Calculations on Na3Au (Fm-3m) with PBEsol yield a D(E) averaged from about 0.2 eV below to about 0.2 eV above EF of 0.283 states/eV per atom, an average vF of 8.072 10⁵ m/s, an isotropic shear modulus μ (Hill approximation) of 7.45 GPa, a Hill-averaged Young's modulus of 20.06 GPa, a c11 of 24.30 GPa and a c12 of 20.59 GPa.
With PBEsol, we obtain for SrPbRu2O6 (Amm2) (+0.8% biaxial strain in the (001) plane) a D(E) averaged from about 0.2 eV below to about 0.2 eV above EF of 0.540 states/eV per atom, an energy relative to the unstrained structure of 1.402 meV per atom and a direction-averaged in-plane stress σip (positive for tension) of 2.584 GPa.
Calculations on Sc2Ta2Al3 (P6/mmm) (-0.5% (0001) biaxial strain) with LDA yield a D(E) averaged from about 0.2 eV below to about 0.2 eV above EF of 0.591 states/eV per atom.
Calculations on gold (Au) with WC+SOC yield a D(E) averaged from about 0.2 eV below to about 0.2 eV above EF of 0.313 states/eV per atom and an average vF of 12.54 10⁵ m/s.